First-principles data

crystal & symmetry & theory & result \\
\hline
U$_2$O$_2$IBr & No. 99 & r2SCAN+rVV10 & energy separation to the next valence band of the same spin 0.02 eV \\
BaCaCuO3 & C2/m & r²SCAN & energy separation to the next valence band of the same spin 0.00 eV \\
Ba$_6$Bi$_4$O & No. 128 & r2SCAN+rVV10 & energy separation to the next valence band of the same spin 0.00 eV \\
Cs2Hg2MnCl4 & I4/mmm & r2SCAN+rVV10 & energy separation to the next valence band of the same spin 0.12 eV \\
Rb$_2$KMn$_3$Br$_9$ & No. 166 & r2SCAN+U+rVV10 & energy separation to the next valence band of the same spin 0.00 eV \\
CrTa3(PO4)6 & R3 & r2SCAN+U & energy separation to the next valence band of the same spin 0.00 eV; separation of the valence-band edges of the two spin channels 0.83 eV \\
ZnCrP2O7 & P-1 & r2SCAN+U & energy separation to the next valence band of the same spin 0.55 eV \\
Cs$_2$Rb$_2$PtO$_4$ & No. 12 & r²SCAN & energy separation to the next valence band of the same spin 0.20 eV \\